Mg₃Rh₂Zn₄ (C2/m) by r2SCAN meta-GGA → absorption cross section per unit volume of a small sphere in water from 400 to 700 nm 15 μm²/μm³, absorption cross section per unit volume of a small sphere in water from 700 to 1350 nm 6.0 μm²/μm³
ordered Ba₀.₇₅Ca₀.₂₅Ag (P4/mmm) by r2SCAN meta-GGA → product of resistivity and electron mean free path along the least favourable axis 17.7 ×10⁻¹⁶ Ω m²
C₁₂H₁₆N₂O₄ (P1̄) by r2SCAN+rVV10 → average Bader volume of C 8.8 Å^3, average Bader volume of H 6.0 Å^3, average Bader volume of O 15.5 Å^3, average Bader volume of N 10.1 Å^3
Fr₂YAgF₆ (Fm3̄m) by r2SCAN meta-GGA → average Bader charge of Fr 0.93 e, average Bader charge of Ag 0.79 e, average Bader charge of Y 2.35 e, average Bader charge of F -0.83 e
Ba₂Zn₂Ga₃ (C2/m) by r2SCAN meta-GGA → reflectivity (450 nm) 51 %, reflectivity (550 nm) 48 %, reflectivity (633 nm) 50 %, reflectivity (650 nm) 50 %
Mg₂Si (P4/nmm) by r2SCAN meta-GGA → 3p-projected electron count per Si site in the occupied bands 4.4, centre of gravity of the occupied Si 3p states with respect to the Fermi energy -2.35 eV
GdVB₄ (Pbam), 155Gd Mössbauer spectrum by r2SCAN meta-GGA → Gd Mössbauer isomer shift with respect to a source in SmPd₃ 0.47 mm/s, nuclear quadrupole coupling constant of gadolinium -2.79 mm/s, electric field gradient (EFG) Vzz at gadolinium nuclei -6.35 ×10²¹ V/m², (Vxx − Vyy)/Vzz at the Gd site 0.93
Co₄ZnGa₁₁ (P2/m) by r2SCAN meta-GGA → bulk modulus B0 114 GPa